Computed values

r2SCAN meta-GGA predicts that AlCuF5 (space group Immm) has an enthalpy of formation of -3.0 eV per atom.
DFT-LDA gives PdLi2Ba (space group Cmcm) (remark: doubtful: it includes the strain energy of another functional's geometry) an enthalpy of formation of -0.3 eV per atom.